Simulation summary

Formula  Symmetry  Theory  V/N [Å^3/atom]
Ni4IrNb  F-43m  PET-OMat-S (machine-learned potential)  12.3
LaRh2Si2O  I4/mmm  SevenNet-l3i5 (machine-learned potential)  16.6